DFT results

crystal, symmetry, case, method, remark, A_iso(⁶⁹Ga) [MHz], "b(⁶⁹Ga) (axial hf term, A∥ = a + 2b) [MHz]"
wurtzite GaN, "P6_3mc, no. 186", "mercury dopant on a gallium site (HgGa), charge 0, spin 1/2, about Cs symmetry, nucleus: Ga with 4 N at 1.92 to 1.95 Å, 4.79 Å from the atom with the most spin, mean of 2 alike", hybrid DFT (HSE06), the isotropic part lacks core polarization, -9.84, 0.75
β-Ga2O3, C2/m, "Ca on Ga's site next to Ge on Ga's site, charge +1, spin 1/2, on the Ga site with 4 O at a mean 1.84 Å and the Ga site with 6 O at a mean 2.00 Å, about C1 symmetry, nucleus: Ga with 6 O at 1.94 to 2.09 Å, 4.4 Å from the atom with the most spin", PBEsol on HSE06 geometries, the isotropic part lacks core polarization, -11.4, 0.72
zinc-blende GaAs, "F-43m, no. 216", "arsenic-on-gallium antisite defect complexed with a gallium-on-arsenic antisite defect (AsGa–GaAs), charge +1, spin 1/2, about Cs symmetry, nucleus: Ga with 1 Ga at 2.39 Å and 3 As at 2.45 to 2.47 Å, 2.39 Å from the atom with the most spin", PBEsol on HSE06 geometries, "probably depends on the cell's size; sensitive to the k-mesh; rough, as it's sensitive to the k-mesh; the isotropic part lacks core polarization", -33.0, -0.58